Simulation summary

trigonal B4N3P (space group P3m1)
functional: GGA-PBEsol
bulk modulus: 253 GPa

trigonal GeSn (space group P3m1), under biaxial strain of +1.5% in the (11-20) plane
functional: GFN1-xTB (tight binding)
lowest optical phonon at the zone centre (negative if imaginary): 29.62 cm⁻¹